According to DFT-r2SCAN, an O atom (bonded to 2 In and 1 Ga; 3.77 Å from the defect) at interstitial H (charge +1; as a hydroxyl; nearest metals Ga at 2.4 Å, Zn at 2.5 Å, In at 2.7 Å, Ga at 2.8 Å and In at 3.1 Å) in a-InGaZnO₄ (remark: not checked against measurements; a learned potential made the glass; without the cell's charged background, about 0.2 eV higher per unit of positive charge; with the core hole its sign may differ) has an initial-state ΔBE(O 1s) vs. the O mean in the defect-free film of -0.14 eV and an initial-state O 1s core-level binding energy shift relative to the same atom in the defect-free structure of 0.36 eV.